Crystal, Space group, Case, Functional, Remark, Result, expt.
NbFeCo4, F-43m, "neutral Nb-on-Fe antisite, 24-atom cell", PBEsol+DMFT, -, largest lasting moment of a d shell in the paramagnet 2.189 μB; largest instantaneous moment of a d shell 2.542 μB, -
MgRb3H5, I4/mcm, -, HSE06, -, lattice constant a 7.937 Å; lattice constant c 12.32 Å, -
Cd2SeTe, P4/nmm, "(100) face, 6.2-Å-thick slab", HSE06, doubtful: this k-mesh is coarse for a metal, work function 4.9 eV, -
Ti2ScCa3O9, P-3m1, -, HSE06, -, density of states within about 0.4 eV of the Fermi level 0.306 states/eV per atom; highest zone-centre vibration of the computed cell 851.0 cm⁻¹, -
4H-metallic silver, -, "(10-11) face, 11.4-Å-thick slab", GGA-PBEsol, -, surface energy 1.1 J/m2, Ag (Fm-3m): mean surface energy = 1.1 J/m² (at the melting point)
TiTaP2, Pc, -, vdW-DF-C09, -, density of states within about 0.4 eV of the Fermi level 0.669 states/eV per atom, -
CdSr2O3, P-3m1, -, sX-LDA, -, theoretical band gap 3.4 eV, -
Al3Cu3Pt4, P3m1, "(11-20) face, 6.2-Å-thick slab", HSE06, -, work function 4.7 eV, -